First-principles data

Task: estimate the PBEsol on r2SCAN geometries result for the midpoint of the slip by 1/6[11-2] on (111) in a random fcc Cu0.75Ni0.25 alloy (without segregation) (remark: not checked against measurements).
Answer: E_GSF 226 mJ/m²